Calculated properties

In4GaScP6 (Pmm2) was studied in vdW-DF (remark: doubtful: it includes the strain energy of another functional's geometry), where its energy of formation equals -0.37 eV/atom.

Ni3Pd3Fe2 (Pmmm) was studied in PBEsol, where its volume equals 12.4 Å³/atom.

Within PET-OMat-S (machine-learned potential), RhV (Pmma) is found to have an energy of formation of -0.35 eV/atom.

Ag3NiIr2 (C2/m) was studied in r2SCAN, where its mean distance from the Ir site to its 12 nearest neighbours equals 2.777 Å.

Within HSE06, Si2CN4 (Aea2) (-0.5% uniaxial strain along [010]) is found to have a volume of 13.2 Å³/atom.

Cu2SrO2 (I41/amd) was studied in MACE-MPA-0 (machine-learned potential), where its volume equals 15.1 Å³/atom.

A7 P (R-3m) (-3% biaxial strain in the (0001) plane) was studied in HSE06+D3(BJ), where its density of states within about 0.2 eV of the Fermi level equals 0.145 states/eV per atom.

CoSmSi (P4/nmm) (at 3 GPa) was studied in PBEsol+SOC, where its net moment equals 1.97 μB/atom.